Computed values

formula; space group; functional; remark; K_0 [GPa]
In4NPSb2; I-4, no. 82; PBEsol; -; 63
IrMoSr; P4/nmm, no. 129; PBEsol; -; 78
ordered CdSn0.5Si0.5As2; I-4, no. 82; r2SCAN; -; 61
BiLiKRb; P21/m, no. 11; PBEsol; -; 13
ordered NaBa0.75Sr0.25As; P-43m, no. 215; PBEsol; -; 29
Cu2BaSiSe2Te2; C2, no. 5; HSE12s; -; 31
Cd3MnTe4; P-43m, no. 215; PBEsol; not the ground state; 42
Fr2Na3BrCl4; Cm; PBEsol; -; 18
GaZn2Ag4; Cmmm, no. 65; PET-OMat-S (machine-learned potential); -; 76
ordered ZnSe0.25Te0.75; P4/mmm, no. 123; SevenNet-0 (machine-learned potential); -; 51
NaMg2AlS4; I-42m; PET-MAD-S 1.6 (machine-learned potential); -; 52
ZrMg6O8; Fm-3m, no. 225; PET-OMAD-S+D3(BJ) (machine-learned potential); -; 136
La3MgO; Pm-3m, no. 221; PBEsol; -; 61
PtTiS2Se2; P-3m1, no. 164; HSE06+D3(BJ); -; 51
ScAsSe3; P21/m, no. 11; PET-OMAD-S (machine-learned potential); -; 37
CuAu4; I4/mmm, no. 139; EAM (force field); -; 154
ordered InP0.6As0.4; I-4m2, no. 119; PBEsol; -; 62
CaAg2As2; P-3m1; MACE-MPA-0 (machine-learned potential); doubtful: it relaxed to a cell whose proportions differ from the given one's by over 8%; 46
Nb2AsP; R3m; PBEsol; -; 173
Zn2PdHf; F-43m, no. 216; PET-OMat-S (machine-learned potential); -; 126
Sr2Cu2HfSe5; C2/m; r2SCAN; -; 52
La2GaSi3; Pmm2; PBEsol; -; 84
Ag2AlBS4; I-4; PBEsol; -; 88
GaCu2Ge3; P-4m2, no. 115; MACE-MPA-0 (machine-learned potential); -; 66
CuHf4C2S; P-6m2, no. 187; MACE-MPA-0 (machine-learned potential); doubtful: the cell is unstable against strain in DFT; 127
CaMgSi; Pnma; PBEsol; -; 53
SnSc2Se4; Fd-3m, no. 227; PBEsol; -; 53
MnPd2Hf; I4/mmm, no. 139; PET-OMat-S (machine-learned potential); -; 106
TiTeHI; R3m; LDA; -; 42
Ir2Si; Fm-3m, no. 225; LDA; -; 288
Sc2GeC; P63/mmc; PBEsol; -; 109
TiNbZrN3; P6322, no. 182; PBEsol; -; 277